Simulation summary

According to PBEsol ΔSCF on r2SCAN+rVV10 geometries, a surface W atom (bonded to H and 10 W, and to C and Hf of the adsorbate; 0.1 Å above the adsorbate-free surface's top heavy atom; one of 3 alike) beside reacted HfCp2Me2 (split into C10H10Hf (on W) and 2 × CH3 (on W)) on clean (110) surface of tungsten (adsorption density 0.88 nm⁻²) (remark: its lab check passed, but had no case like this; other products may be lower) has a core-level W 4f7/2 binding energy (from the Fermi level, calibrated to one measured line) of 31.20 eV and a core-level W 4f7/2 binding-energy shift (relative to the substrate's own line) of -0.19 eV.